CH₃CH₂I* → CH₂CH₂I* + H* on Ru(0001) precovered with 4.9 C₂H₅/nm², slab cell with a surface area of 1.02 nm²; harmonic transition-state theory on RPBE//rev-vdW-DF2 (remark: the layer has a lower arrangement that the search missed; the barrier may be too high, as the path starts above the reactants' lowest state; the search may have missed a lower arrangement of the layer; any barrier to entering the layer is left out); log10 γ (reaction probability per gas-phase collision with the surface, no blocking by the layer, 300 °C): -21.2
reaction NiCp2* → Ni(cyclo[CCHCHCHCH])(Cp)* + H* on Ni/Si-terminated NiSi(111) precovered with 5.2 Cl per nm², slab cell with a surface area of 1.54 nm²; harmonic transition-state theory on r²SCAN+rVV10//rev-vdW-DF2 (remark: the same calculation in rev-vdW-DF2 missed its lab check on clean surfaces' barriers; the layer rearranges into a higher form than its reference, and a lower one may exist; the search may have missed a lower arrangement of the layer; any barrier to entering the layer is left out; may be too fast, as any rise to the separated fragments isn't counted); log10 γ (reaction probability per gas-phase collision with the surface, no blocking by the layer, 300 °C): -6.0
reaction Ir(CH2CHCHCH2)(Cp)* → Ir(Cp)* + CH2CHCHCH2* on Ir(211) precovered with 7.7 NH per nm², slab cell with a surface area of 1.82 nm²; harmonic transition-state theory on optB88-vdW//rev-vdW-DF2 (remark: the same calculation in rev-vdW-DF2 missed its lab check on clean surfaces' barriers; the barrier may be too high, as the path starts above the reactants' lowest state; any barrier to entering the layer is left out; may be too fast, as any rise to the separated fragments isn't counted); log10 γ (reaction probability per gas-phase collision with the surface, no blocking by the layer, 300 °C): 0.0
the reaction SiCl4* → SiCl3* + Cl* on Ni-terminated δ-Ni2Si(100) (axes b < a < c) precovered with 5.7 CO per nm², 1.05 nm² cell; harmonic transition-state theory on optB88-vdW//rev-vdW-DF2 (remark: the same calculation in rev-vdW-DF2 missed its lab check on clean surfaces' barriers; the layer rearranges into a higher form than its reference, and a lower one may exist; any barrier to entering the layer is left out; may be too fast, as any rise to the separated fragments isn't counted); log10 γ (reaction probability per gas-phase collision with the surface, no blocking by the layer, 300 °C): -4.2
RhCl(PF₃)₂(a) → RhCl(PF₃)(a) + PF₃(a) on boron-precovered rhodium (211) at 11.2 B nm⁻², slab cell with a surface area of 1.78 nm²; harmonic transition-state theory on r²SCAN+rVV10//rev-vdW-DF2 (remark: the same calculation in rev-vdW-DF2 missed its lab check on clean surfaces' barriers; the surface itself rearranges; the slab's lower magnetic state isn't used; may be too fast, as any rise to the separated fragments isn't counted); log10 of the reactive sticking coefficient at 300 °C: 0.0
surface reaction SiH₃CH₃* → SiH₂CH₃* + H* on silicon-terminated CoSi₂(111) precovered with 1.8 PF₃/nm², slab cell with a surface area of 1.12 nm²; harmonic transition-state theory on optB88-vdW//rev-vdW-DF2 (remark: the same calculation in rev-vdW-DF2 missed its lab check on clean surfaces' barriers; any barrier to entering the layer is left out); log10 γ (reaction probability per gas-phase collision with the surface, no blocking by the layer, 300 °C): -4.3
MoOCl₄* → MoCl₄* + O* on Mo(110) precovered with 14.3 Al/nm², slab cell with a surface area of 1.12 nm²; harmonic transition-state theory on r²SCAN+rVV10//rev-vdW-DF2 (remark: the same calculation in rev-vdW-DF2 missed its lab check on clean surfaces' barriers; the saddle has no imaginary mode on a rigid slab; may be too fast, as any rise to the separated fragments isn't counted); log10 of the reactive sticking coefficient at 300 °C: 0.0
reaction Ni(tmeda)Cl2* → Ni(tmeda)Cl* + Cl* on Al/Ni-terminated NiAl(110) precovered with 21.9 Ni per nm², 1.64 nm² cell, tmeda: tetramethylethylenediamine; harmonic transition-state theory on optB88-vdW//rev-vdW-DF2 (remark: the same calculation in rev-vdW-DF2 missed its lab check on clean surfaces' barriers; may be too fast, as any rise to the separated fragments isn't counted; further bonds break past the saddle); log10 of the reactive sticking coefficient at 300 °C: 0.0